{"compound": "amorphous InGaZnO4 surface with an OH density of 6.9 nm⁻²", "system": "reaction O-H* + Hf(NEtMe)4 → O-Hf(NEtMe)3* + HNEtMe (Hf(NEtMe)4 = tetrakis(ethylmethylamido)hafnium), 2.33 nm² supercell, gas pressure 10 Pa", "method": "transition-state theory on HSE06-D3(BJ)//r2SCAN+rVV10", "remark": "r2SCAN+rVV10 missed its lab check on sticking probabilities; one patch of a glass that a learned potential made; other bonds change too; the slab has a lower form", "log10 of the backward rate constant (s⁻¹) at 250 °C": 7.4, "log10 of the reaction probability per surface collision at 250 °C": 0.0}
{"compound": "bare W-terminated WC(0001)", "system": "reaction Ru(tmm)(CO)3 → C7H5O3Ru* + H* (by C-H scission; Ru(tmm)(CO)3 = tricarbonyl(trimethylenemethane)ruthenium), 0.88 nm² supercell, gas pressure 10 Pa", "method": "transition-state theory on optB88-vdW//r2SCAN+rVV10", "remark": "r2SCAN+rVV10 missed its lab check on sticking probabilities; with estimated vibrations", "log10 of the backward rate constant (s⁻¹) at 250 °C": 3.5, "log10 of the reaction probability per surface collision at 250 °C": 0.0}
{"compound": "Si(100)-(2×1) with one Si–OH and one Si–H per dimer and all Si–OH sites along the same edge of the row", "system": "reaction O-H* + MoCl5 → O-MoCl4* + HCl at a full inhibitor layer of (dimethylamino)trimethylsilane (bound by SiMe3(NMe2) + H* → SiC3H9* + C2H7N; 3.4 per nm²), less one molecule per cell,, 1.18 nm² supercell, gas pressure 10 Pa", "method": "transition-state theory on optB88-vdW//r2SCAN+rVV10", "remark": "not checked against measurements; its electronic state is in doubt; with estimated vibrations", "log10 of the backward rate constant (s⁻¹) at 400 °C": 2.9, "log10 of the reaction probability per surface collision at 400 °C": -6.3}
{"compound": "clean W(110)", "system": "reaction MoCl5 → MoCl5* (between the inhibitors) at a full inhibitor layer of butanethiol (bound by BuSH → C4H9S* + ½ H2; 6.1 per nm²), less one molecule per cell,, 1.48 nm² supercell, gas pressure 10 Pa", "method": "transition-state theory on optB88-vdW//r2SCAN+rVV10", "remark": "not checked against measurements; from a constrained structure, not a true saddle; the inhibitors move aside, over an unknown barrier; the reference layer relaxed to a lower form; the top may be a constrained point on the way into the layer; with estimated vibrations", "log10 of the backward rate constant (s⁻¹) at 400 °C": -5.2, "log10 of the reaction probability per surface collision at 400 °C": 0.0}